Computed values

Crystal	Space group	Method	Formation energy per atom [eV/atom]
EuSc2Se4	Pnma	PBE+U	-2.09
La3FeAl2O9	P-3m1	DFT (PBE)	-2.91